Simulation summary

Mg3Y3Au2Ga (space group P-62m)
functional: HSE06
remark: doubtful
density of states within about 0.2 eV of the Fermi level: 0.509 states/eV per atom